Simulation summary

HSE06 run on PtSe2, sheet, +2.4% uniaxial strain in its plane, at right angles to a shortest lattice vector, other dimensions held finished: ionization energy = 6.20 eV
HSE06+D3(BJ) run on ordered In₀.₅Ga₀.₅Se, two-dimensional (2D) nanosheet, -1.6% in-plane uniaxial strain perpendicular to the shortest lattice vector (remark: doubtful: the step to a band edge, which was taken from another method's bands, may not hold here) finished: ionization energy = 6.37 eV
PBEsol run on GeSb₂STe₃, two-dimensional (2D) nanosheet, +1.5% in-plane uniaxial strain perpendicular to the shortest lattice vector (remark: doubtful) finished: ionization energy = 4.97 eV
HSE06 run on GST124 (GeSb₂Te₄), two-dimensional (2D) nanosheet finished: ionization energy = 5.08 eV
PBE+rVV10L run on ordered MoS₀.₅Se₁.₅, two-dimensional (2D) nanosheet, +2% in-plane uniaxial strain perpendicular to the shortest lattice vector, other dimensions fixed (remark: doubtful) finished: ionization energy = 5.36 eV
LDA run on ZnH₂O₂, two-dimensional (2D) nanosheet finished: ionization energy = 3.89 eV
PBEsol run on SbAlSe₂Te, two-dimensional (2D) nanosheet, cell parameters taken from SbScSe₂Te (remark: doubtful) finished: ionization energy = 5.05 eV
PBE run on tin selenide (SnSe), two-dimensional (2D) nanosheet finished: ionization energy = 4.38 eV
PBE run on tin bismuth telluride (SnBi₂Te₄), two-dimensional (2D) nanosheet finished: ionization energy = 4.44 eV
AM05 run on WMoS4, sheet, +2% uniaxial strain along a shortest lattice vector, other dimensions held finished: ionization energy = 5.77 eV
HSE06 run on BiSbSeTe₂, two-dimensional (2D) nanosheet, +1% in-plane biaxial strain (remark: doubtful) finished: ionization energy = 5.51 eV
HSE06@PBE run on tin platinum sulfide (SnPtS₄), two-dimensional (2D) nanosheet, +3.6% in-plane biaxial strain finished: ionization energy = 6.88 eV